Calculations on the K–Lu pair (neutral atoms, isolated) (lowest-lying state found, taken as positive with the positive pole at Lu) with scalar-relativistic r2SCAN yield a dipole moment function μ(R) at R = 2.2 Å of -4.14 D, a dipole moment function μ(R) at R = 2.4 Å of -4.49 D, a dipole moment function μ(R) at R = 2.6 Å of -4.66 D, a dipole moment function μ(R) at R = 2.8 Å of -4.78 D, a dipole moment function μ(R) at R = 3 Å of -4.94 D and a dipole moment function μ(R) at R = 3.25 Å of -5.27 D.

With r2SCAN+rVV10 with HSE06 band edges, we obtain for Al(Cd) in wurtzite cadmium monosulfide in P6₃mc (chemical potentials referenced to the elemental phases) (remark: not checked against measurements) a midgap formation energy of -1.53 eV and a ground-state defect charge for EF − EV = Eg/2 of 1 e.